DFT results

* YGaN2 in P3121: HSE06 computed band gap 4.04 eV
* L12 Rh₃Ti, Rh-site Sr, 1 in 24: r2SCAN substitution energy 3.65 eV
* ordered Cs₁.₅K₀.₅AuP in No. 6: r2SCAN lattice constant a 6.425 Å, lattice constant b 6.602 Å, lattice constant c 6.756 Å
* CuNbSe₂ in No. 186: HSE06 (remark: doubtful: it includes the strain energy of another functional's geometry) formation energy -0.76 eV per atom